DFT results

Task: estimate the GGA-PBEsol result for LiH2OCl [#63] (with the lattice vectors of LiH2OBr) (remark: doubtful).
Answer: hole mass (harmonic mean over directions) 1.832 m_e

Task: estimate the PBE+D3(BJ) result for Bi2O2ICl [#31].
Answer: formation energy -1.17 eV/atom

Q: What does PET-OMAD-S (machine-learned potential) give for HfZrSiGeO8 [I-4] (+3.38% shear strain between [110] and [001])?
A: The energy relative to the unstrained cell is 2.706 meV/atom and the shear stress is 2.524 GPa.

Q: What does r²SCAN give for HfZrTi2Ge2Si6 [#5]?
A: The density of states within about 0.4 eV of the Fermi level is 0.333 states/eV per atom.